Relaxed structures from a DFT study of CH3C(CH3)NH adsorbed on Hf/N-terminated HfN(100)

They can include metastable forms and reference structures, such as a clean host or a free molecule. Learned potentials proposed many of the starting structures, and made any amorphous part.

A slab (C3H7Hf40N41), relaxed in rev-vdW-DF2 with the first 40 atoms held:
91
Lattice="10.1277 0 0 0 10.1277 0 0 0 25" pbc="T T F"
N 0.01 0 6
Hf 5.074 0 6
N 3.048 1.013 6
Hf 8.112 1.013 6
Hf 1.023 2.026 6
N 6.087 2.026 6
Hf 4.061 3.038 6
N 9.125 3.038 6
N 2.035 4.051 6
Hf 7.099 4.051 6
Hf 0.01 5.064 6
N 5.074 5.064 6
Hf 3.048 6.077 6
N 8.112 6.077 6
N 1.023 7.089 6
Hf 6.087 7.089 6
N 4.061 8.102 6
Hf 9.125 8.102 6
Hf 2.035 9.115 6
N 7.099 9.115 6
Hf 0.01 0 8.265
N 5.074 0 8.265
Hf 3.048 1.013 8.265
N 8.112 1.013 8.265
N 1.023 2.026 8.265
Hf 6.087 2.026 8.265
N 4.061 3.038 8.265
Hf 9.125 3.038 8.265
Hf 2.035 4.051 8.265
N 7.099 4.051 8.265
N 0.01 5.064 8.265
Hf 5.074 5.064 8.265
N 3.048 6.077 8.265
Hf 8.112 6.077 8.265
Hf 1.023 7.089 8.265
N 6.087 7.089 8.265
Hf 4.061 8.102 8.265
N 9.125 8.102 8.265
N 2.035 9.115 8.265
Hf 7.099 9.115 8.265
Hf 8.121 1.03 10.534
Hf 1.004 2.035 10.536
Hf 4.062 3.038 10.529
Hf 7.119 4.04 10.54
Hf 0.001 5.046 10.534
Hf 3.049 6.079 10.528
Hf 6.085 7.085 10.528
N 4.061 8.102 10.549
Hf 9.126 8.103 10.525
Hf 2.038 9.119 10.527
Hf 5.075 10.124 10.526
N 0.011 0.002 10.56
N 3.042 1.018 10.566
N 6.088 2.025 10.559
N 9.125 3.039 10.552
N 2.035 4.05 10.559
N 5.081 5.058 10.555
N 8.112 6.075 10.558
N 1.019 7.085 10.558
N 7.103 9.12 10.558
Hf 3.054 1.009 12.721
Hf 6.084 2.019 12.718
Hf 2.041 4.058 12.716
Hf 5.072 5.066 12.709
Hf 8.117 6.084 12.716
Hf 1.027 7.093 12.712
Hf 4.063 8.101 12.712
Hf 7.096 9.11 12.713
Hf 0.006 10.122 12.716
N 8.099 0.99 12.823
N 1.035 2.021 12.827
N 4.061 3.039 12.845
Hf 9.123 3.04 12.849
N 7.096 4.051 12.839
N 0.02 5.088 12.825
N 9.126 8.102 12.848
N 2.038 9.116 12.847
N 3.048 6.077 12.851
N 6.085 7.088 12.85
N 5.076 10.126 12.851
N 9.406 2.871 15.09
H 0.195 2.434 15.261
H 6.702 3.106 15.584
H 7.443 4.699 15.584
C 7.415 3.746 16.147
C 8.764 3.118 16.203
H 7.003 3.93 17.148
H 0.203 2.32 17.457
C 9.333 2.772 17.543
H 8.673 2.066 18.076
H 9.407 3.67 18.181

A slab (C3H7Hf40N41), relaxed in rev-vdW-DF2 with the first 40 atoms held:
91
Lattice="10.1277 0 0 0 10.1277 0 0 0 25" pbc="T T F"
N 0.01 0 6
Hf 5.074 0 6
N 3.048 1.013 6
Hf 8.112 1.013 6
Hf 1.023 2.026 6
N 6.087 2.026 6
Hf 4.061 3.038 6
N 9.125 3.038 6
N 2.035 4.051 6
Hf 7.099 4.051 6
Hf 0.01 5.064 6
N 5.074 5.064 6
Hf 3.048 6.077 6
N 8.112 6.077 6
N 1.023 7.089 6
Hf 6.087 7.089 6
N 4.061 8.102 6
Hf 9.125 8.102 6
Hf 2.035 9.115 6
N 7.099 9.115 6
Hf 0.01 0 8.265
N 5.074 0 8.265
Hf 3.048 1.013 8.265
N 8.112 1.013 8.265
N 1.023 2.026 8.265
Hf 6.087 2.026 8.265
N 4.061 3.038 8.265
Hf 9.125 3.038 8.265
Hf 2.035 4.051 8.265
N 7.099 4.051 8.265
N 0.01 5.064 8.265
Hf 5.074 5.064 8.265
N 3.048 6.077 8.265
Hf 8.112 6.077 8.265
Hf 1.023 7.089 8.265
N 6.087 7.089 8.265
Hf 4.061 8.102 8.265
N 9.125 8.102 8.265
N 2.035 9.115 8.265
Hf 7.099 9.115 8.265
Hf 5.072 0.007 10.526
Hf 8.128 1.005 10.531
Hf 1.012 2.012 10.53
N 6.09 2.022 10.55
Hf 4.06 3.049 10.531
Hf 7.099 4.045 10.53
Hf 0.026 5.089 10.528
Hf 3.023 6.09 10.529
Hf 6.087 7.086 10.525
Hf 9.158 8.11 10.51
Hf 2.002 9.103 10.511
N 3.042 1.008 10.563
N 9.127 3.046 10.573
N 2.032 4.05 10.57
N 5.066 5.071 10.557
N 8.117 6.083 10.561
N 1.022 7.093 10.593
N 4.053 8.109 10.561
N 7.107 9.112 10.562
N 0.011 10.124 10.588
Hf 3.061 1.023 12.709
Hf 6.082 2.03 12.708
Hf 9.116 3.036 12.721
Hf 2.04 4.054 12.717
Hf 5.08 5.063 12.709
Hf 8.098 6.074 12.703
Hf 4.07 8.107 12.703
N 9.082 8.093 12.712
N 2.078 9.131 12.712
Hf 7.087 9.117 12.707
N 0.008 5.076 12.835
N 3.037 6.088 12.837
N 5.07 0.003 12.853
N 8.117 1.006 12.856
N 1.025 2.023 12.852
N 4.057 3.047 12.862
N 7.103 4.051 12.862
N 6.086 7.09 12.852
Hf 0.015 10.113 12.897
Hf 1.008 7.129 13.054
N 0.801 7.755 14.994
C 0.333 9.16 15.072
H 8.36 8.596 15.322
H 2.355 9.962 15.319
C 9.13 9.21 15.832
C 1.37 10 15.827
H 8.742 0.11 15.938
H 1.069 0.93 15.923
H 0.938 7.333 15.923
H 9.231 8.785 16.856
H 1.54 9.608 16.854

A slab (C3H7Hf40N41), relaxed in rev-vdW-DF2 with the first 40 atoms held:
91
Lattice="10.1277 0 0 0 10.1277 0 0 0 25" pbc="T T F"
N 0.01 0 6
Hf 5.074 0 6
N 3.048 1.013 6
Hf 8.112 1.013 6
Hf 1.023 2.026 6
N 6.087 2.026 6
Hf 4.061 3.038 6
N 9.125 3.038 6
N 2.035 4.051 6
Hf 7.099 4.051 6
Hf 0.01 5.064 6
N 5.074 5.064 6
Hf 3.048 6.077 6
N 8.112 6.077 6
N 1.023 7.089 6
Hf 6.087 7.089 6
N 4.061 8.102 6
Hf 9.125 8.102 6
Hf 2.035 9.115 6
N 7.099 9.115 6
Hf 0.01 0 8.265
N 5.074 0 8.265
Hf 3.048 1.013 8.265
N 8.112 1.013 8.265
N 1.023 2.026 8.265
Hf 6.087 2.026 8.265
N 4.061 3.038 8.265
Hf 9.125 3.038 8.265
Hf 2.035 4.051 8.265
N 7.099 4.051 8.265
N 0.01 5.064 8.265
Hf 5.074 5.064 8.265
N 3.048 6.077 8.265
Hf 8.112 6.077 8.265
Hf 1.023 7.089 8.265
N 6.087 7.089 8.265
Hf 4.061 8.102 8.265
N 9.125 8.102 8.265
N 2.035 9.115 8.265
Hf 7.099 9.115 8.265
N 3.053 1 10.544
Hf 8.097 0.999 10.537
Hf 1.024 2.04 10.529
Hf 4.065 3.022 10.525
Hf 7.112 4.073 10.54
Hf 10.103 5.083 10.532
Hf 3.042 6.073 10.514
Hf 6.119 7.088 10.519
Hf 9.092 8.088 10.498
Hf 2.032 9.118 10.517
Hf 5.095 10.115 10.537
N 0.005 0.002 10.553
N 6.089 2.031 10.571
N 9.125 3.035 10.569
N 2.026 4.063 10.553
N 5.07 5.061 10.566
N 8.111 6.075 10.6
N 1.013 7.091 10.561
N 4.065 8.099 10.562
N 7.102 9.111 10.621
Hf 0.035 0.022 12.691
Hf 3.04 1.024 12.702
Hf 6.077 2.007 12.724
Hf 9.127 3.054 12.72
Hf 2.037 4.035 12.703
Hf 5.044 5.044 12.707
Hf 1.02 7.089 12.707
N 5.96 7.053 12.712
Hf 4.038 8.105 12.7
N 9.2 8.138 12.68
N 0.013 5.057 12.799
N 3.036 6.074 12.838
N 2.03 9.118 12.843
N 5.092 10.111 12.85
N 8.108 1.003 12.855
N 1.013 2.036 12.863
N 4.064 3.028 12.862
N 7.099 4.076 12.854
Hf 7.152 9.057 12.921
Hf 8.088 6.184 13.02
N 7.543 7.753 14.703
H 0.066 8.272 15.031
H 6.63 7.463 15.081
C 8.56 6.828 15.187
C 9.847 7.454 15.688
H 0.523 6.698 15.771
H 7.111 5.319 15.857
C 8.016 5.842 16.212
H 8.766 5.07 16.448
H 9.731 7.905 16.697
H 7.753 6.351 17.166

A slab (C3H7Hf40N41), relaxed in rev-vdW-DF2 with the first 40 atoms held:
91
Lattice="10.1277 0 0 0 10.1277 0 0 0 25" pbc="T T F"
N 0.01 0 6
Hf 5.074 0 6
N 3.048 1.013 6
Hf 8.112 1.013 6
Hf 1.023 2.026 6
N 6.087 2.026 6
Hf 4.061 3.038 6
N 9.125 3.038 6
N 2.035 4.051 6
Hf 7.099 4.051 6
Hf 0.01 5.064 6
N 5.074 5.064 6
Hf 3.048 6.077 6
N 8.112 6.077 6
N 1.023 7.089 6
Hf 6.087 7.089 6
N 4.061 8.102 6
Hf 9.125 8.102 6
Hf 2.035 9.115 6
N 7.099 9.115 6
Hf 0.01 0 8.265
N 5.074 0 8.265
Hf 3.048 1.013 8.265
N 8.112 1.013 8.265
N 1.023 2.026 8.265
Hf 6.087 2.026 8.265
N 4.061 3.038 8.265
Hf 9.125 3.038 8.265
Hf 2.035 4.051 8.265
N 7.099 4.051 8.265
N 0.01 5.064 8.265
Hf 5.074 5.064 8.265
N 3.048 6.077 8.265
Hf 8.112 6.077 8.265
Hf 1.023 7.089 8.265
N 6.087 7.089 8.265
Hf 4.061 8.102 8.265
N 9.125 8.102 8.265
N 2.035 9.115 8.265
Hf 7.099 9.115 8.265
Hf 5.075 0 10.529
Hf 8.132 1.002 10.54
Hf 1.014 2.008 10.534
Hf 4.061 3.04 10.528
Hf 7.098 4.046 10.528
Hf 0.011 5.065 10.525
N 5.074 5.064 10.549
Hf 3.051 6.081 10.527
Hf 6.088 7.086 10.526
Hf 9.133 8.12 10.534
Hf 2.018 9.124 10.536
N 0.011 0 10.551
N 3.048 1.011 10.559
N 6.094 2.02 10.555
N 9.125 3.037 10.558
N 2.032 4.046 10.558
N 8.116 6.081 10.558
N 1.024 7.091 10.56
N 4.055 8.107 10.566
N 7.101 9.114 10.559
Hf 3.054 1.02 12.716
Hf 6.085 2.027 12.709
Hf 9.13 3.045 12.716
Hf 2.04 4.055 12.712
Hf 5.076 5.062 12.712
Hf 8.109 6.071 12.713
Hf 1.018 7.083 12.717
Hf 4.067 8.098 12.721
Hf 7.097 9.108 12.718
Hf 0.009 0.001 12.848
N 5.074 0.001 12.845
N 8.109 1.012 12.84
N 1.033 2.048 12.826
N 0.011 5.063 12.848
N 3.051 6.077 12.847
N 9.112 8.079 12.822
N 2.049 9.111 12.826
N 4.061 3.039 12.851
N 7.098 4.049 12.85
N 6.089 7.087 12.851
N 0.292 9.934 15.087
H 1.216 9.51 15.253
H 8.405 1.557 15.594
H 7.7 10.074 15.585
C 9.761 0.001 16.201
C 8.399 0.6 16.151
H 7.982 0.765 17.152
H 1.201 9.315 17.444
C 0.193 9.742 17.534
H 9.669 9 18.028
H 0.238 0.486 18.209

A slab (C3H7Hf40N41), relaxed in rev-vdW-DF2 with the first 40 atoms held:
91
Lattice="10.1277 0 0 0 10.1277 0 0 0 25" pbc="T T F"
N 0.01 0 6
Hf 5.074 0 6
N 3.048 1.013 6
Hf 8.112 1.013 6
Hf 1.023 2.026 6
N 6.087 2.026 6
Hf 4.061 3.038 6
N 9.125 3.038 6
N 2.035 4.051 6
Hf 7.099 4.051 6
Hf 0.01 5.064 6
N 5.074 5.064 6
Hf 3.048 6.077 6
N 8.112 6.077 6
N 1.023 7.089 6
Hf 6.087 7.089 6
N 4.061 8.102 6
Hf 9.125 8.102 6
Hf 2.035 9.115 6
N 7.099 9.115 6
Hf 0.01 0 8.265
N 5.074 0 8.265
Hf 3.048 1.013 8.265
N 8.112 1.013 8.265
N 1.023 2.026 8.265
Hf 6.087 2.026 8.265
N 4.061 3.038 8.265
Hf 9.125 3.038 8.265
Hf 2.035 4.051 8.265
N 7.099 4.051 8.265
N 0.01 5.064 8.265
Hf 5.074 5.064 8.265
N 3.048 6.077 8.265
Hf 8.112 6.077 8.265
Hf 1.023 7.089 8.265
N 6.087 7.089 8.265
Hf 4.061 8.102 8.265
N 9.125 8.102 8.265
N 2.035 9.115 8.265
Hf 7.099 9.115 8.265
Hf 5.072 0 10.528
N 3.048 1.012 10.549
Hf 8.112 1.014 10.529
Hf 1.026 2.027 10.526
Hf 4.066 3.037 10.528
Hf 7.11 4.071 10.54
Hf 10.12 5.073 10.534
Hf 3.047 6.077 10.525
Hf 6.104 7.081 10.534
Hf 9.115 8.084 10.536
Hf 2.031 9.118 10.527
N 6.092 2.033 10.555
N 9.125 3.04 10.56
N 2.031 4.055 10.558
N 5.075 5.064 10.557
N 8.112 6.077 10.552
N 1.021 7.091 10.56
N 4.066 8.099 10.558
N 7.101 9.115 10.559
N 0.004 10.122 10.565
Hf 0.013 0.005 12.721
Hf 3.05 1.014 12.712
Hf 6.085 2.024 12.709
Hf 9.131 3.035 12.719
Hf 2.041 4.048 12.713
Hf 5.067 5.069 12.715
Hf 1.029 7.086 12.716
Hf 4.057 8.107 12.712
Hf 7.093 9.12 12.717
N 8.111 1.013 12.845
N 7.098 4.048 12.839
N 0.032 5.052 12.824
N 3.048 6.078 12.848
Hf 8.11 6.074 12.849
N 6.062 7.1 12.824
N 9.13 8.114 12.827
N 2.035 9.118 12.847
N 5.074 0 12.851
N 1.024 2.028 12.851
N 4.062 3.036 12.85
N 8.247 6.373 15.09
H 8.707 7.278 15.261
H 7.847 3.71 15.585
H 6.286 4.514 15.589
C 7.241 4.446 16.15
C 7.921 5.769 16.204
H 7.035 4.046 17.151
C 8.206 6.368 17.546
H 8.704 7.343 17.46
H 8.848 5.697 18.144
H 7.274 6.499 18.122
